Ga₂O₃-SnO₂-In₂O₃-WO₃ glass (32.6 mol% Ga₂O₃, 18.9 mol% In₂O₃ and 9.1 mol% WO₃, balance SnO₂)
functional: r2SCAN+rVV10
remark: a learned potential made the glass
average Born effective charge of Ga: 3.05 e
average Born effective charge of In: 3.35 e
average Born effective charge of O: -2.07 e
average Born effective charge of Sn: 4.07 e
average Born effective charge of W: 5.80 e